Simulation summary

Calculations on the substitutional In-Pd pair (both on Cu sites) in copper (Fm-3m) (108 atoms in the defect-free supercell) with RPBE on rescaled r2SCAN geometries (remark: not checked against measurements; only an order of magnitude, with no vibrational entropy) yield a log10 of the equilibrium association constant K = [XY]/([X][Y]) in dilute solution at 100 °C (pair and free-solute concentrations per host atom) of 2.5 and a log10 of the equilibrium association constant K = [XY]/([X][Y]) in dilute solution at 400 °C (pair and free-solute concentrations per host atom) of 2.1.